Relaxed structures from a DFT study of CuZn (Pm-3m); in tension along [100]

They can include metastable forms, forms that only their symmetry keeps from distorting, and reference structures, such as a clean host or a free molecule. Many lattices were held, and may come from another functional.

The crystal (CuZn), relaxed in r2SCAN with its tensile strain held at 1% and its other strains free:
{"group": "P4/mmm", "cell": {"a": 2.905, "c": 2.948}, "sites": [["Cu", "1a", 0, 0, 0], ["Zn", "1d", 0.5, 0.5, 0.5]]}

The crystal (CuZn), relaxed in r2SCAN with its tensile strain held at 2.5% and its other strains free:
{"group": "P4/mmm", "cell": {"a": 2.885, "c": 2.992}, "sites": [["Cu", "1a", 0, 0, 0], ["Zn", "1d", 0.5, 0.5, 0.5]]}

The crystal (CuZn), relaxed in r2SCAN with its tensile strain held at 5% and its other strains free:
{"group": "P4/mmm", "cell": {"a": 2.852, "c": 3.065}, "sites": [["Cu", "1a", 0, 0, 0], ["Zn", "1d", 0.5, 0.5, 0.5]]}

The crystal (CuZn), relaxed in r2SCAN with its tensile strain held at 7.5% and its other strains free:
{"group": "P4/mmm", "cell": {"a": 2.817, "c": 3.138}, "sites": [["Cu", "1a", 0, 0, 0], ["Zn", "1d", 0.5, 0.5, 0.5]]}

The crystal (CuZn), relaxed in r2SCAN with its tensile strain held at 3.12% and its other strains free:
{"group": "P4/mmm", "cell": {"a": 2.877, "c": 3.01}, "sites": [["Cu", "1a", 0, 0, 0], ["Zn", "1d", 0.5, 0.5, 0.5]]}

The crystal (CuZn), relaxed in r2SCAN with its tensile strain held at 4.37% and its other strains free:
{"group": "P4/mmm", "cell": {"a": 2.86, "c": 3.047}, "sites": [["Cu", "1a", 0, 0, 0], ["Zn", "1d", 0.5, 0.5, 0.5]]}

The crystal (CuZn), relaxed in r2SCAN with its tensile strain held at 3.75% and its other strains free:
{"group": "P4/mmm", "cell": {"a": 2.869, "c": 3.029}, "sites": [["Cu", "1a", 0, 0, 0], ["Zn", "1d", 0.5, 0.5, 0.5]]}

The crystal (CuZn), relaxed in PBEsol with its tensile strain held at 1% and its other strains free:
{"group": "P4/mmm", "cell": {"a": 2.895, "c": 2.938}, "sites": [["Cu", "1a", 0, 0, 0], ["Zn", "1d", 0.5, 0.5, 0.5]]}

The crystal (CuZn), relaxed in PBEsol with its tensile strain held at 2.5% and its other strains free:
{"group": "P4/mmm", "cell": {"a": 2.875, "c": 2.982}, "sites": [["Cu", "1a", 0, 0, 0], ["Zn", "1d", 0.5, 0.5, 0.5]]}

The crystal (CuZn), relaxed in PBEsol with its tensile strain held at 5% and its other strains free:
{"group": "P4/mmm", "cell": {"a": 2.841, "c": 3.055}, "sites": [["Cu", "1a", 0, 0, 0], ["Zn", "1d", 0.5, 0.5, 0.5]]}

The crystal (CuZn), relaxed in PBEsol with its tensile strain held at 7.5% and its other strains free:
{"group": "P4/mmm", "cell": {"a": 2.807, "c": 3.128}, "sites": [["Cu", "1a", 0, 0, 0], ["Zn", "1d", 0.5, 0.5, 0.5]]}

The crystal (CuZn), relaxed in PBEsol with its tensile strain held at 3.12% and its other strains free:
{"group": "P4/mmm", "cell": {"a": 2.867, "c": 3.0}, "sites": [["Cu", "1a", 0, 0, 0], ["Zn", "1d", 0.5, 0.5, 0.5]]}

The crystal (CuZn), relaxed in PBEsol with its tensile strain held at 4.37% and its other strains free:
{"group": "P4/mmm", "cell": {"a": 2.85, "c": 3.037}, "sites": [["Cu", "1a", 0, 0, 0], ["Zn", "1d", 0.5, 0.5, 0.5]]}

The crystal (CuZn), relaxed in PBEsol with its tensile strain held at 3.75% and its other strains free:
{"group": "P4/mmm", "cell": {"a": 2.858, "c": 3.018}, "sites": [["Cu", "1a", 0, 0, 0], ["Zn", "1d", 0.5, 0.5, 0.5]]}

The crystal (CuZn), relaxed in PBEsol with its tensile strain held at 4.06% and its other strains free:
{"group": "P4/mmm", "cell": {"a": 2.854, "c": 3.027}, "sites": [["Cu", "1a", 0, 0, 0], ["Zn", "1d", 0.5, 0.5, 0.5]]}

The crystal (CuZn), relaxed in RPBE with its tensile strain held at 1% and its other strains free:
{"group": "P4/mmm", "cell": {"a": 2.988, "c": 3.032}, "sites": [["Cu", "1a", 0, 0, 0], ["Zn", "1d", 0.5, 0.5, 0.5]]}

The crystal (CuZn), relaxed in RPBE with its tensile strain held at 2.5% and its other strains free:
{"group": "P4/mmm", "cell": {"a": 2.967, "c": 3.077}, "sites": [["Cu", "1a", 0, 0, 0], ["Zn", "1d", 0.5, 0.5, 0.5]]}

The crystal (CuZn), relaxed in RPBE with its tensile strain held at 5% and its other strains free:
{"group": "P4/mmm", "cell": {"a": 2.932, "c": 3.152}, "sites": [["Cu", "1a", 0, 0, 0], ["Zn", "1d", 0.5, 0.5, 0.5]]}

The crystal (CuZn), relaxed in RPBE with its tensile strain held at 7.5% and its other strains free:
{"group": "P4/mmm", "cell": {"a": 2.898, "c": 3.227}, "sites": [["Cu", "1a", 0, 0, 0], ["Zn", "1d", 0.5, 0.5, 0.5]]}

The crystal (CuZn), relaxed in RPBE with its tensile strain held at 1.75% and its other strains free:
{"group": "P4/mmm", "cell": {"a": 2.978, "c": 3.055}, "sites": [["Cu", "1a", 0, 0, 0], ["Zn", "1d", 0.5, 0.5, 0.5]]}

The crystal (CuZn), relaxed in RPBE with its tensile strain held at 1.38% and its other strains free:
{"group": "P4/mmm", "cell": {"a": 2.983, "c": 3.043}, "sites": [["Cu", "1a", 0, 0, 0], ["Zn", "1d", 0.5, 0.5, 0.5]]}

The crystal (CuZn), relaxed in RPBE with its tensile strain held at 2.13% and its other strains free:
{"group": "P4/mmm", "cell": {"a": 2.972, "c": 3.066}, "sites": [["Cu", "1a", 0, 0, 0], ["Zn", "1d", 0.5, 0.5, 0.5]]}

The crystal (CuZn), relaxed in RPBE with its tensile strain held at 3.75% and its other strains free:
{"group": "P4/mmm", "cell": {"a": 2.95, "c": 3.115}, "sites": [["Cu", "1a", 0, 0, 0], ["Zn", "1d", 0.5, 0.5, 0.5]]}

The crystal (CuZn), relaxed in RPBE with its tensile strain held at 3.12% and its other strains free:
{"group": "P4/mmm", "cell": {"a": 2.959, "c": 3.096}, "sites": [["Cu", "1a", 0, 0, 0], ["Zn", "1d", 0.5, 0.5, 0.5]]}
